{"formula": "Sc-Mn-Fe compound Sc₂Mn₃Fe", "sg": "#63", "case": "(1 1 0) surface plane", "xc": "r²SCAN", "specific surface energy [J/m²]": 1.55}